Simulation summary

According to transition-state theory on HSE06-D3(BJ)//r²SCAN+rVV10 with a ωB97M-V cluster correction, the reaction H* + H* → H2(g) (recombinative desorption) at the two atoms of the upper terrace's last dimer (Si-H and Si-H) on H-covered Si(001)-2×1 with rebonded SB steps (4.73 nm² cell) (remark: r2SCAN+rVV10 missed its lab check on barriers; a bare dimer is flat rather than buckled in some state) has a log10 k (k in s⁻¹) at 400 °C of -7.0, a log10 k (k in s⁻¹) at 600 °C of -2.3, a log10 k (k in s⁻¹) at 800 °C of 0.7 and a log10 k (k in s⁻¹) at 1000 °C of 2.7.